At the mBEEF level, GaAl3N3As [Pm] shows an average DOS within approximately ±0.4 eV of the Fermi level of 0.045 states/eV per atom.
According to DFT (r2SCAN), Ti3CAs [Cmcm, No. 63] has a ρ of 5.577 g/cm³, a mean nearest-neighbour distance of 2.220 Å, a unit-cell edge length a of 3.273 Å, a b-axis length of 10.32 Å, a c lattice constant of 8.132 Å and a Ti–neighbour distance averaged over the 2 closest atoms of 2.139 Å.
According to hybrid DFT (HSE06), the BaLi2SiTe4 (100) surface [I-42m, No. 121] (3.7-Å-thick slab) has a surface formation energy of 0.29 J/m².
According to hybrid DFT (HSE06), neutral interstitial H in ScSeS [C2/m, No. 12] (supercell size: 36 atoms) (remark: doubtful: a missing or small moment may come from starting with too little spin, or none) has a calculated occupied-unoccupied gap of 0.000 eV.